TPSS gives potassium manganate(V) (I-42m, #121) a maximum local spin moment of 1.575 Bohr magnetons.

TM predicts that YCr2AlO6 (R3) (R3 order with 62% unlike pairs) (remark: not the ground state) has a maximum local spin moment of 2.830 Bohr magnetons.

HSE06 predicts that HfTi2Cr2N5 (R-3m) (remark: not the ground state) has a maximum local spin moment of 2.300 Bohr magnetons.

HSE06 predicts that VSnSe4 (C2/m) (on the lattice of VPtSe4) has a maximum local spin moment of 1.739 Bohr magnetons.